Computed values

| crystal | space group | case | method | remark | result |
|---|---|---|---|---|---|
| YScPd4Sn2 | R-3m | (11-20) surface, 9.3 Å film | DFT-r2SCAN | - | electronic DOS in a window of about ±0.2 eV centered on the Fermi energy 0.561 states/eV per atom |
| Zr$_{2}$Ta$_{2}$Rh (110) surface | I4/mmm | 4.7 Å film | DFT-r2SCAN | - | electronic DOS in a window of about ±0.2 eV centered on the Fermi energy 1.239 states/eV per atom |
| Sc$_{3}$Te$_{2}$S$_{2}$ (010) surface | C2/m | 9.4 Å film | r²SCAN+SOC | - | electronic DOS in a window of about ±0.2 eV centered on the Fermi energy 0.412 states/eV per atom |
| MgAgCu | P4/nmm | (001) surface, 10.0 Å film | r²SCAN+SOC | - | electronic DOS in a window of about ±0.2 eV centered on the Fermi energy 0.350 states/eV per atom |
| TiZn$_{3}$ | - | thin film exposing the (0001) face, about 8 Å thick | DFT-r2SCAN | - | electronic DOS in a window of about ±0.2 eV centered on the Fermi energy 0.787 states/eV per atom |
| Zr$_{2}$TiN | Immm | - | DFT-PBEsol | - | electronic DOS in a window of about ±0.2 eV centered on the Fermi energy 0.763 states/eV per atom; mean magnitude of the group velocity on the Fermi surface 2.924 10⁵ m/s; G$_{VRH}$ 70.39 GPa; VRH Young's modulus 182.4 GPa; Voigt-Reuss-Hill Poisson ratio ν$_{VRH}$ 0.295; polycrystalline longitudinal elastic wave velocity v$_{l}$ 6.272 km/s |
| Pd7CuAs2 | I4/mmm | (100) surface, 7.9 Å film | HSEsol | - | electronic DOS in a window of about ±0.2 eV centered on the Fermi energy 0.384 states/eV per atom |
| FeCo3Ge | Cmcm | (010) surface, 14.1 Å film | HSE03 | - | electronic DOS in a window of about ±0.2 eV centered on the Fermi energy 0.275 states/eV per atom; spin polarization around the Fermi energy 1.75 %; maximum atom-resolved spin moment 3.198 μB |
| VZrCN (11$\bar{2}$0) surface | R$\bar{3}$m | 4.6 Å film | DFT-PBEsol | - | electronic DOS in a window of about ±0.2 eV centered on the Fermi energy 0.488 states/eV per atom |
| Sc$_{4}$AgZn$_{2}$Al (10$\bar{1}$0) surface | R$\bar{3}$m | 4.1 Å film | DFT-PBEsol | - | electronic DOS in a window of about ±0.2 eV centered on the Fermi energy 1.261 states/eV per atom |
| CoPt$_{5}$ | P$\bar{6}$2m | - | MS-B86bl | - | electronic DOS in a window of about ±0.2 eV centered on the Fermi energy 1.393 states/eV per atom; spin polarization around the Fermi energy -47.45 %; maximum atom-resolved spin moment 2.296 μB |
| Au$_{4}$Si (001) surface | C222$_{1}$ | 7.8 Å film | DFT-HSE06 | - | electronic DOS in a window of about ±0.2 eV centered on the Fermi energy 0.280 states/eV per atom |
| Zr$_{2}$Ir$_{6}$B (111) surface | Fm$\bar{3}$m | 18.6 Å film | HSEsol | - | electronic DOS in a window of about ±0.2 eV centered on the Fermi energy 0.292 states/eV per atom |
| Ru$_{2}$NiAl$_{3}$ | P4/mmm | - | SG4 | - | electronic DOS in a window of about ±0.2 eV centered on the Fermi energy 0.597 states/eV per atom |
| Y$_{6}$MoSb$_{2}$ (10$\bar{1}$0) surface | P$\bar{6}$2m | 7.0 Å film | BEEF-vdW | - | electronic DOS in a window of about ±0.2 eV centered on the Fermi energy 0.796 states/eV per atom |
| HfNb$_{6}$Mo$_{2}$ (001) surface | C2/m | 9.3 Å film | DFT-PBEsol | - | electronic DOS in a window of about ±0.2 eV centered on the Fermi energy 1.019 states/eV per atom |
| MgRh$_{2}$Si (001) surface | Cmcm | 17.5 Å film | MGGAC | - | electronic DOS in a window of about ±0.2 eV centered on the Fermi energy 0.427 states/eV per atom |
| Ag$_{2}$In$_{2}$Sn (101) surface | P4/mbm | 6.1 Å film | MVS | doubtful | electronic DOS in a window of about ±0.2 eV centered on the Fermi energy 0.343 states/eV per atom |
| YNiZnSi2 | I-4m2 | (100) surface, 7.8 Å film | r²SCAN-L | - | electronic DOS in a window of about ±0.2 eV centered on the Fermi energy 0.516 states/eV per atom |
| Ba$_{3}$Sr$_{4}$ | I4/mmm | - | vdW-DF3-opt1 | - | electronic DOS in a window of about ±0.2 eV centered on the Fermi energy 1.364 states/eV per atom |
| Pt$_{2}$Ag | - | thin film exposing the (11$\bar{2}$0) face, about 12 Å thick ({110} on the underlying cubic axes) | DFT-PBEsol | - | electronic DOS in a window of about ±0.2 eV centered on the Fermi energy 1.159 states/eV per atom |
| Ga$_{2}$AlN$_{2}$As (100) surface | Imm2 | 6.8 Å film | DFT-r2SCAN | - | electronic DOS in a window of about ±0.2 eV centered on the Fermi energy 0.052 states/eV per atom |
| SrCuZnGe$_{2}$ (100) surface | P4/nmm | 4.3 Å film | DFT (LDA) | doubtful | electronic DOS in a window of about ±0.2 eV centered on the Fermi energy 0.442 states/eV per atom |
| SrIrIn$_{2}$ (001) surface | Cmcm | 4.0 Å film | DFT-HSE06 | - | electronic DOS in a window of about ±0.2 eV centered on the Fermi energy 0.548 states/eV per atom |
| La$_{3}$Au$_{2}$Si$_{4}$ | C2/m | - | optB88-vdW | - | electronic DOS in a window of about ±0.2 eV centered on the Fermi energy 0.509 states/eV per atom |
| Mg$_{3}$ZnAl (110) surface | C2/m | 8.4 Å film | DFT-HSE06 | - | electronic DOS in a window of about ±0.2 eV centered on the Fermi energy 0.402 states/eV per atom |
| Mo$_{2}$CoNiSi$_{2}$ (11$\bar{2}$0) surface | R3m | 5.8 Å film | DFT-r2SCAN | - | electronic DOS in a window of about ±0.2 eV centered on the Fermi energy 0.847 states/eV per atom |
| Ti$_{5}$MnPt$_{6}$ (001) surface | Immm | 17.6 Å film | r²SCAN+rVV10 | doubtful | electronic DOS in a window of about ±0.2 eV centered on the Fermi energy 0.728 states/eV per atom; spin polarization around the Fermi energy -1.42 %; maximum atom-resolved spin moment 4.062 μB |
| PdSn (110) surface | Pnma | 6.6 Å film | DFT-HSE06 | - | electronic DOS in a window of about ±0.2 eV centered on the Fermi energy 0.410 states/eV per atom |
| TiPtGa | P63/mmc | - | DFT (LDA) | - | electronic DOS in a window of about ±0.2 eV centered on the Fermi energy 0.629 states/eV per atom |
| WCrO4 | Cmmm | (010) surface, 10.0 Å film | DFT-PBEsol | not the ground state | electronic DOS in a window of about ±0.2 eV centered on the Fermi energy 0.372 states/eV per atom; spin polarization around the Fermi energy 8.24 %; maximum atom-resolved spin moment 2.459 μB |
| Ta2WCu | P4/mmm | (110) surface, 9.2 Å film | DFT-HSE06 | - | electronic DOS in a window of about ±0.2 eV centered on the Fermi energy 0.605 states/eV per atom |